Computed values

| formula | symmetry | case | method | remark | result |
|---|---|---|---|---|---|
| Mg2Zn2SeTe3 | Pm | Sb substituting for Te (site 3 of 3), under +2% of biaxial strain in the (001) plane ({0001} on the underlying hexagonal axes), 1 in 12 | PBEsol+D3 | - | calculated gap between filled and empty levels 0.000 eV |
| In5Al3P2Sb6 | Pm | - | PBEsol | - | calculated gap between filled and empty levels 0.000 eV |
| Ge$_5$Si$_3$ | #160 | neutral Ge vacancy defect (Vac$_{\mathrm{Ge}}$) (site 4 of 10), 48-atom supercell | PBEsol | - | calculated gap between filled and empty levels 0.000 eV |
| GaAlNP | #160 | - | HSE06 | - | calculated gap between filled and empty levels 0.000 eV |
| tungsten molybdenum oxide WMoO$_4$ | #187 | Sb-on-W substitution (Sb$_{\mathrm{W}}$), site fraction 1/4 | PBE+D3(BJ) | - | calculated gap between filled and empty levels 0.000 eV |
| Cd$_3$S$_2$Se | #156 | As-on-S substitution (As$_{\mathrm{S}}$) (site 2 of 2), site fraction 1/8 | PBEsol0 | - | calculated gap between filled and empty levels 0.000 eV |
| wurtzite CdO | - | with -1% equibiaxial strain applied parallel to (0001) | PBE | - | calculated gap between filled and empty levels 0.000 eV |
| PtSSe | #156 | Ti-on-Pt substitution (Ti$_{\mathrm{Pt}}$) (next to 6 Se), site fraction 1/8 | vdW-DF-cx | - | calculated gap between filled and empty levels 0.100 eV |
| SnSiGe$_2$ | #115 | neutral Si vacancy defect (Vac$_{\mathrm{Si}}$), 32-atom supercell | r2SCAN | - | calculated gap between filled and empty levels 0.000 eV |
| In$_5$P$_2$As$_2$Sb | #8 | neutral antisite In on the As sublattice (In$_{\mathrm{As}}$) (site 1 of 2), 30-atom supercell | PBE | - | calculated gap between filled and empty levels 0.000 eV |
| In$_3$AlP$_2$As$_2$ | #160 | Ge-on-P substitution (Ge$_{\mathrm{P}}$) (next to 1 Al and 3 In), 12.5% Ge substitution | AM05 | doubtful: the moment doesn't fit the electron count, so bands are partly filled on this k-mesh | calculated gap between filled and empty levels 0.000 eV |
| HfZrO4 | I41/a | N substituting for O, 12.5% N | PBE | - | calculated gap between filled and empty levels 0.583 eV |
| Ge3Si | P3m1 | As substituting for Ge (site 2 of 6), 16.7% As | PBEsol | - | calculated gap between filled and empty levels 0.000 eV |
| corundum-type In2O3 | R-3c | neutral O vacancy, 30-atom cell | PBEsol | - | calculated gap between filled and empty levels 0.000 eV |
| sodium manganese arsenide NaMnAs | #129 | neutral Na vacancy defect (Vac$_{\mathrm{Na}}$), 24-atom supercell | PBEsol | - | calculated gap between filled and empty levels 0.000 eV |
| molybdenite (MoS$_2$) | #194 | Bi-on-Mo substitution (Bi$_{\mathrm{Mo}}$), +1% biaxial strain in the (0001) plane, 1/8 doping | PBE | - | calculated gap between filled and empty levels 0.000 eV |
| tungsten sulfide WS$_2$ | #194 | neutral W vacancy defect (Vac$_{\mathrm{W}}$), 24-atom supercell | HSE06 | - | calculated gap between filled and empty levels 0.107 eV |
| Hf$_4$SSe$_6$Te | #6 | Cl-on-Se substitution (Cl$_{\mathrm{Se}}$) (site 4 of 6), site fraction 1/12 | PBE+D3(BJ) | - | calculated gap between filled and empty levels 0.000 eV |
| Hf2TiS6 | P-3m1 | - | LDA | - | calculated gap between filled and empty levels 0.161 eV |
| TlGaGe2Te2 | R3m | - | PBE+D3(BJ) | - | calculated gap between filled and empty levels 0.000 eV |
| indium gallium nitride InGaN$_2$ | #115 | Co-on-Ga substitution (Co$_{\mathrm{Ga}}$), -2% biaxial strain in the (001) plane, 1/8 doping | PBEsol | - | calculated gap between filled and empty levels 0.000 eV |
| In3GaN4 | Pm | Cd substituting for Ga, 1 in 4 | optB88-vdW | - | calculated gap between filled and empty levels 0.000 eV |
| Sn$_2$Ge$_5$Si | #156 | Ga-on-Ge substitution (Ga$_{\mathrm{Ge}}$) (site 4 of 5), 20% Ga substitution | PBE | - | calculated gap between filled and empty levels 0.000 eV |
| ordered In<sub>0.25</sub>Ga<sub>0.25</sub>Al<sub>0.5</sub>N | No. 111 | neutral v<sub>In</sub>, calculated in a cell of 32 atoms | HSE06@PBE | - | calculated gap between filled and empty levels 1.012 eV; net spin moment of the cell 3 μB; largest spin moment on one atom 0.231 μB |
| Cd$_2$Sn$_2$SSe$_3$ | #160 | neutral Sn vacancy defect (Vac$_{\mathrm{Sn}}$) (next to 6 Se), 32-atom supercell | LDA | - | calculated gap between filled and empty levels 0.000 eV |
| GeSi$_3$ | #38 | As-on-Ge substitution (As$_{\mathrm{Ge}}$), +0.75% biaxial strain in the (11-20) plane, 1/8 doping | GFN1-xTB (tight binding) | - | calculated gap between filled and empty levels 0.000 eV |
| zinc-blende SiGe | #216 | neutral H interstitial defect (H$_{\mathrm{i}}$), 54-atom supercell | PBE | doubtful: the moment doesn't fit the electron count, so bands are partly filled on this k-mesh | calculated gap between filled and empty levels 0.000 eV |
| BC$_{17}$ | - | 2D sheet | HSE06 | - | calculated gap between filled and empty levels 0.000 eV |
| alpha-GeTe | #160 | Bi-on-Te substitution (Bi$_{\mathrm{Te}}$), site fraction 1/16 | LAK | doubtful | calculated gap between filled and empty levels 0.000 eV |
| indium gallium arsenide In$_2$GaAs$_3$ | #156 | neutral In vacancy defect (Vac$_{\mathrm{In}}$) (site 2 of 2), 24-atom supercell | RPBE | - | calculated gap between filled and empty levels 0.000 eV |
| Ba3CaRu2O9 | P63/mmc | - | AM05 | - | calculated gap between filled and empty levels 0.047 eV |
| Si$_7$Ge | #8 | Al-on-Si substitution (Al$_{\mathrm{Si}}$) (site 5 of 7), 14.3% Al substitution | RPBE | - | calculated gap between filled and empty levels 0.000 eV |